Calculated properties

r²SCAN+rVV10 run on potassium lithium zinc arsenide KLiZn2As2 (space group P-3m1, No. 164), (0001) slab finished: surface energy per unit area = 0.49 J m⁻²